Calculated properties

r2SCAN+rVV10 gives MgSnO (I4/mmm) a net magnetic moment of 0.00 μB/atom. r2SCAN+U gives IrWO₆ (R3̄) a density of 7.57 g/cm³, an energy above competing phases of 97 meV/atom and a states at Fermi level of 0.14 per eV per atom.